First-principles data

tetragonal PdRhLaSbAs [P4/nmm], -1.5% (001) biaxial strain
functional: r2SCAN meta-GGA
strain along the (001) plane normal: 1.544 %

Ru2Cu7Al3 [I-4m2], +3% biaxial strain in the (001) plane
functional: r2SCAN meta-GGA
strain along the (001) plane normal: -5.120 %

CuAu-ordered Ga2PAs [P-4m2], +2% biaxial strain in the (001) plane
functional: GGA-PBEsol
strain along the (001) plane normal: -1.824 %

tetragonal Fe₂SrSe₄ [I4/m], +2.4% (001) biaxial strain
functional: GGA-PBEsol
strain along the (001) plane normal: -0.879 %

alpha-TeO₂ [P4₁2₁2], +1% (001) biaxial strain
functional: HSE06 hybrid DFT
strain along the (001) plane normal: -0.135 %

tetragonal Sn₂Si₅C [I-4], +2.4% (001) biaxial strain
functional: r2SCAN meta-GGA
strain along the (001) plane normal: -2.191 %

tetragonal GaPt₆Ge [I-42m], +1.6% (001) biaxial strain
functional: r2SCAN meta-GGA
strain along the (001) plane normal: -2.074 %

tetragonal Sn₂Cu₄Sr [I4/mcm], +1.2% (001) biaxial strain
functional: r2SCAN meta-GGA
strain along the (001) plane normal: -0.595 %